DFT results

When BaSc2Ag3 in P4/mmm, tetragonal is calculated with PET-OMat-S (machine-learned potential), the bulk modulus B is 52 GPa.
When Zr2GaN in R-3m, rhombohedral is calculated with PBEsol, the bulk modulus B is 153 GPa.
We ran PET-MAD-S 1.6 (machine-learned potential) on LiBa2AgP2 in P-6m2, hexagonal and found that its bulk modulus B is 47 GPa.
When LiVN2 in I-42d, tetragonal is calculated with PET-MAD-S 1.6 (machine-learned potential), the bulk modulus B is 90 GPa.
We ran PET-MAD-S 1.6+D3(BJ) (machine-learned potential) on Mg2TaN3 in C2/c and found that its bulk modulus B is 144 GPa.
When ScYN2 in P2/m, monoclinic is calculated with r²SCAN, the bulk modulus B is 185 GPa.
We ran PBEsol on SrLa2S2F4 in I4/mmm, tetragonal and found that its bulk modulus B is 93 GPa.
We ran PBEsol on MgCu2SiO3Se in Cm, monoclinic and found that its bulk modulus B is 62 GPa.
When PbMg4Te2SSe2 in Cm, monoclinic is calculated with PBEsol, the bulk modulus B is 55 GPa.
When HgPtCl6 in C2/m is calculated with rVV10, the bulk modulus B is 25 GPa.
When Cs2Mg3Zr2S8 in P-1, triclinic is calculated with PBEsol, the bulk modulus B is 24 GPa.
When Mo2Ru in I4/mmm is calculated with PBEsol, the bulk modulus B is 285 GPa.
We ran MACE-MPA-0 (machine-learned potential) on Pd2Ni2GeSi in P4mm, tetragonal and found that its bulk modulus B is 153 GPa.
When Zn7Se6Te in Imm2 is calculated with PET-OMAD-S (machine-learned potential), the bulk modulus B is 60 GPa.
When Hf2V3Cu in R-3m, rhombohedral is calculated with PBEsol, the bulk modulus B is 162 GPa.
We ran PBEsol on Lu2NiZn in Amm2, orthorhombic and found that its bulk modulus B is 81 GPa.
We ran PET-MAD-S 1.6 (machine-learned potential) on Pb2Ge2SeSTe2 in Pm, monoclinic and found that its bulk modulus B is 20 GPa.
When ZrIrCuAl in F-43m is calculated with HSE06, the bulk modulus B is 177 GPa.
When Cs2SiGeH6 in Pm is calculated with MACE-MPA-0+D3(BJ) (machine-learned potential) (remark: doubtful: it relaxed to a cell whose proportions differ from the given one's by over 8%), the bulk modulus B is 14 GPa.
When CaY2F8 in C2/m, monoclinic is calculated with PBEsol, the bulk modulus B is 58 GPa.
When Zr2InB2 in Cmmm is calculated with PBEsol, the bulk modulus B is 120 GPa.
We ran PBEsol on TaIr2Ga in I4/mmm and found that its bulk modulus B is 279 GPa.
We ran PET-OMat-S (machine-learned potential) on Ta3Cr2 in I4/mmm and found that its bulk modulus B is 209 GPa.
When BaAgBiSe3 in P2_1/m, monoclinic is calculated with PET-MAD-S 1.6 (machine-learned potential), the bulk modulus B is 38 GPa.